epsilon-dititanium nitride, Ta_Ti center, 1 of 16 replaced by PBEsol => substitution energy 0.6 eV
Ga2Al5N7 [R3m, rhombohedral], C_N center (site 1 of 7), 4.76% C doping by MGGAC (remark: doubtful: the moment doesn't fit the electron count, so bands are partly filled on this k-mesh) => calculated widest gap near the Fermi level 3.049 eV, calculated gap between filled and empty levels 0.000 eV
Hg3ZnTe4 [R3m, rhombohedral], (11-20)-oriented surface, slab thickness = 6.8 Å by PBEsol+D3 => calculated band gap 1.3 eV
FeIrB, (100) slab, thickness t ≈ 8 Å (ordered-cell indices), Mn substitution at the outermost Fe sites by r²SCAN => density of states within about 0.2 eV of the Fermi level 0.456 states/eV per atom, spin polarisation near the Fermi level -19.45 %, largest spin moment on one atom 4.063 μB
D022 WNi3, (1 0 0)-oriented surface, slab thickness = 3.5 Å by mBEEF => work function 5.1 eV
Ba3VO5 [I4/mcm, tetragonal], neutral Va_Ba center (10-fold site), periodic cell with 36 atoms by PBEsol+DMFT => largest lasting moment of a d shell in the paramagnet 0.969 μB, largest instantaneous moment of a d shell 1.582 μB
Sc2Rh5ZnB2 [P4/mbm, tetragonal], Se_B center, 1 of 8 replaced by r²SCAN => lattice constant a 9.251 Å, lattice constant c 3.139 Å, mean distance from the doped site to its 6 nearest neighbours 2.370 Å, change in volume per atom 2.744 %
Mg3TiNi4 [P4/mmm, tetragonal] by PBEsol => formation energy -0.2 eV per atom
SrNb7O9 [P4/mmm, tetragonal], neutral V_Nb center (site 1 of 3), periodic cell with 34 atoms by optB88-vdW => density of states within about 0.4 eV of the Fermi level 0.250 states/eV per atom
SrAs2Se3S [P1, triclinic] by MACE-MPA-0 (machine-learned potential) => volume 30 Å³ per atom
InAl2P3 [R3, rhombohedral] by MS-B86bl => calculated widest gap near the Fermi level 2.064 eV, calculated gap between filled and empty levels 2.064 eV
Cu3Au-type MnPt3 by TM => density of states within about 0.4 eV of the Fermi level 0.802 states/eV per atom, largest spin moment on one atom 3.815 μB [experiment: ordered moment = 3.6 μB (for Mn)]
hafnium disilicide, (0001) slab, thickness t ≈ 11 Å by HSEsol => work function 3.5 eV
WPt14Pd [P4/mmm, tetragonal], neutral V_Pt center (site 1 of 5), periodic cell with 32 atoms by PBEsol => density of states within about 0.4 eV of the Fermi level 1.202 states/eV per atom
LaRhNiSnAs [P4/nmm, tetragonal], (1 0 0)-oriented surface, slab thickness = 12.8 Å by optPBE-vdW => calculated band gap 0.0 eV
Mg2AuAg [Fm-3m, cubic], (1 1 0)-oriented surface, slab thickness = 11.5 Å by LDA => density of states within about 0.2 eV of the Fermi level 0.365 states/eV per atom
Tl2SeCl2Br4 [I4/m, tetragonal], (1 0 1)-oriented surface, slab thickness = 5.8 Å by MACE-MPA-0 (machine-learned potential) => surface energy 0.0 J/m²
MoSi2-type Au2Al, Li_Al center, 1 of 9 replaced by PBEsol => substitution energy -0.4 eV
Ir2Cu3Al3 [P3m1, trigonal], neutral V_Ir center (next to 4 Al and 7 Cu), supercell size: 32 atoms, reference: pure elements by PBEsol => formation energy 1.2 eV
RhPtCuAl [F-43m, cubic] by TM => density of states within about 0.4 eV of the Fermi level 0.421 states/eV per atom
ScInS3 [Cc, monoclinic], P_S center (next to 2 In and 1 Sc), 1 of 18 replaced by r²SCAN+D3(BJ) => substitution energy 2.6 eV
Hf3IrAu2Al3 [P31m, trigonal] by vdW-DF3-opt2 => density of states within about 0.4 eV of the Fermi level 0.545 states/eV per atom
MgCdZn4O6, (100) film, about 13 Å thick ({001} on the underlying tetragonal axes), with Sn for the outermost Zn by HSE06 => calculated band gap 1.9 eV
VPd3 [Pm-3m, cubic], Mo_V center, 11.1% Mo doping by PBEsol (remark: doubtful: the average over energy may be far from the value at the Fermi level itself, and can even change the other way) => density of states within about 0.4 eV of the Fermi level 0.997 states/eV per atom, spin polarisation near the Fermi level 74.43 %